With r2SCAN meta-GGA, we obtain for an In atom (bonded to 6 O; 3.57 Å from the defect) at interstitial H (charge -1; as H on metal; nearest metals Zn at 1.6 Å, Ga at 2.0 Å, Zn at 2.2 Å, Zn at 2.8 Å and Ga at 2.9 Å) in amorphous InGaZnO4 (cooled at 3 K/ps) (remark: not checked against measurements; a learned potential made the glass; usually not the lowest form at this charge; without the cell's charged background, about 0.2 eV higher per unit of positive charge; with the core hole its sign may differ) an initial-state In 1s core-level shift (CLS) from the mean In binding energy in the defect-free film of -0.10 eV and an initial-state In 1s core-level binding energy shift relative to the same atom in the defect-free structure of 0.19 eV.